DFT results

non-crystalline Si0.89B0.06Al0.05O0.873N0.714 by r2SCAN+rVV10 (remark: a learned potential made the glass) => density 2.65 g/cm³
a-Co69P24Mo7 by r²SCAN (remark: a learned potential made the glass) => harmonic heat capacity (500 K) 0.436 J/(g K), harmonic heat capacity (600 K) 0.442 J/(g K)